DFT results

Ti2NbSn [Cmcm] by r2SCAN -> crystal density 7.09 g/cc, formation energy ΔEcp relative to the most competing phases -52 meV/atom, cohesive energy of the solid 5.10 eV per atom, N(EF) 0.88 per eV per atom
SnY6S4 [Cmcm, #63] by r2SCAN -> crystal density 5.00 g/cc, formation energy ΔEcp relative to the most competing phases 11 meV/atom, cohesive energy of the solid 5.47 eV per atom, N(EF) 0.41 per eV per atom
Ti10SmCa8NaSi10O50 [P1, #1] by r2SCAN+U -> crystal density 3.69 g/cc, formation energy ΔEcp relative to the most competing phases -1 meV/atom
InTeO3F [P21/m, #11] by r2SCAN -> crystal density 5.41 g/cc, formation energy ΔEcp relative to the most competing phases 61 meV/atom, cohesive energy of the solid 4.00 eV per atom
NaAg8Al4 [I4/mmm] by r2SCAN+rVV10 -> crystal density 7.32 g/cc, formation energy ΔEcp relative to the most competing phases -5 meV/atom, cohesive energy of the solid 3.26 eV per atom, N(EF) 0.21 per eV per atom
AuCu5 [Cmmm, #65] by r2SCAN -> crystal density 11.38 g/cc, formation energy ΔEcp relative to the most competing phases 8 meV/atom, cohesive energy of the solid 3.84 eV per atom, N(EF) 0.30 per eV per atom
Hf3MnRu4 [P4/mmm] by r2SCAN -> crystal density 12.80 g/cc, formation energy ΔEcp relative to the most competing phases 31 meV/atom, cohesive energy of the solid 6.59 eV per atom, N(EF) 0.67 per eV per atom
perovskite NbCaO3 by r2SCAN -> crystal density 4.92 g/cc, formation energy ΔEcp relative to the most competing phases 61 meV/atom, cohesive energy of the solid 6.45 eV per atom, N(EF) 0.33 per eV per atom
WLu2O6 [P2/c, #13] by r2SCAN+rVV10 -> crystal density 9.85 g/cc, formation energy ΔEcp relative to the most competing phases -59 meV/atom, cohesive energy of the solid 7.19 eV per atom
C15 Laves phase Pd2Ba [Fd-3m, #227] by r2SCAN -> crystal density 9.03 g/cc, formation energy ΔEcp relative to the most competing phases -73 meV/atom, cohesive energy of the solid 4.06 eV per atom, N(EF) 0.19 per eV per atom
Pb3Te2Br2 [R-3m, #166] by r2SCAN+rVV10 -> crystal density 7.10 g/cc, formation energy ΔEcp relative to the most competing phases 31 meV/atom, cohesive energy of the solid 3.17 eV per atom
PtNiSi2 [Pmc21, #26] by r2SCAN -> crystal density 9.56 g/cc, formation energy ΔEcp relative to the most competing phases 8 meV/atom, cohesive energy of the solid 5.50 eV per atom, N(EF) 0.22 per eV per atom
PbS2 [P63mc, #186] by vdW-DF-cx -> crystal density 6.48 g/cc, formation energy ΔEcp relative to the most competing phases 359 meV/atom, N(EF) 0.22 per eV per atom
IrV6As [Pm-3, #200] by r2SCAN -> crystal density 8.91 g/cc, formation energy ΔEcp relative to the most competing phases 56 meV/atom, cohesive energy of the solid 5.24 eV per atom, N(EF) 1.04 per eV per atom
Rh18Zn10AlB8 [P4/mbm] by r2SCAN -> crystal density 9.73 g/cc, formation energy ΔEcp relative to the most competing phases 16 meV/atom, cohesive energy of the solid 4.99 eV per atom, N(EF) 0.25 per eV per atom
BiY2O2 [I4/mmm, #139] by r2SCAN+rVV10 -> crystal density 6.98 g/cc, formation energy ΔEcp relative to the most competing phases -71 meV/atom, cohesive energy of the solid 6.38 eV per atom, N(EF) 0.12 per eV per atom